Calculated properties

Compound, Space group, Functional, Absolute value of eQV_zz/h at the nickel nucleus [MHz], Highest pure quadrupole resonance frequency of nickel [MHz], V_zz at the Zn nucleus [×10²¹ V/m²], Electric field gradient asymmetry η at the zinc nucleus, Absolute value of eQV_zz/h at the zinc nucleus [MHz], Highest pure quadrupole resonance frequency of zinc [MHz]
HfNi2ZnAl4, I4/mmm, r2SCAN, 6.79, 3.40, 5.25, 0.00, 15.5, 4.64